Simulation summary

ZrS₂ (zirconium(IV) sulfide) in R3̄m by r2SCAN+rVV10 -> theoretical energy gap 1.24 eV [measured: ZrS2 (P-3m1): band gap 1.7 eV]
MgZn6S6Se in R3m, -2% biaxial strain in the (0001) plane by DFT (r2SCAN) -> average electron effective mass 0.20 m_e